* Si(100)-(2×1), with one H on each dimer atom, etch step (*Si)2(*SiH)SiCl + HCl(g) → (*Si)2SiCl2 + *SiH2 (HCl breaking the Si-Si dimer bond), 1.18 nm² cell: r2SCAN+rVV10 length of the newly formed Si-Cl bond in the product 2.07 angstrom, length of the newly formed Si-H bond in the product 1.48 angstrom